Computed values

| compound | case | theory | remark | ΔZPE for the step to the separated products [eV] |
|---|---|---|---|---|
| Ru(10-10) with 1.1 Cl per nm² on its terrace | etch step *RuOCl2 + *Cl → RuOCl3(g) (the Ru is an adatom, and takes Cl from the terrace), 0.92 nm² cell | r²SCAN+rVV10 | r2SCAN+rVV10's magnetism here may be an artefact; the open-shell product is less sure | -0.03 |